AlGaNP (R3m, no. 160), neutral Al-on-P antisite, 28-atom cell, chemical potentials of the pure elements by MACE-MPA-0 (machine-learned potential) => defect formation energy 1.80 eV
InN₃Y₂ (I4/mmm, no. 139), neutral Li in an interstitial position, 30-atom cell, chemical potentials of the pure elements by PET-OMat-S (machine-learned potential) => defect formation energy 1.48 eV